Calculated properties

r2SCAN gives TiCo3 [Fm-3m] an E_f of -0.15 eV atom⁻¹. r2SCAN predicts that MnNiZn [P4mm] has an E_f of -0.21 eV atom⁻¹. r2SCAN gives Mn6CrO7 [I-4m2] an E_f of -1.85 eV atom⁻¹. PBE gives Y2Mn2GaSi [P4mm] an E_f of -0.43 eV atom⁻¹. r2SCAN predicts that Y4Zn2As2O5 [R-3m] has an E_f of -2.69 eV atom⁻¹. r2SCAN gives orthorhombic perovskite SrTcO3 [Pnma] an E_f of -2.43 eV atom⁻¹. r2SCAN gives RbCaAs [P4/nmm] an E_f of -1.04 eV atom⁻¹. r2SCAN predicts that HfOsP [P-62m] has an E_f of -0.95 eV atom⁻¹.